{"compound": "amorphous hydrogenated silicon with 10 at.% hydrogen content (simulated as H12Si108)", "system": "reaction Si-H + H2O → Si-OH + H2 of one molecule with one Si-H bond, at one 1.49 Å bond picked as typical, with the attacked Si bonded to H at 1.49, H at 1.49, Si at 2.34 and Si at 2.36 Å, and the leaving H to 1 Si, in the product", "method": "r2SCAN+rVV10", "remark": "a learned potential made the glass", "r(Si_attacked–O_molecule) [Å]": 1.66}
{"compound": "hydrogenated amorphous silicon carbonitride (SiCN:H) with 39% H (modelled as Si36N22C28H54)", "system": "reaction Si-H + H2O → Si-OH + H2 of one molecule with one Si-H bond, at one 1.48 Å bond picked for a low product, with the attacked Si bonded to 2 H, 1 N and 1 C, and the leaving H to 1 Si, in the product", "method": "r2SCAN+rVV10", "remark": "the glass is a bond-switching model", "r(Si_attacked–O_molecule) [Å]": 1.62}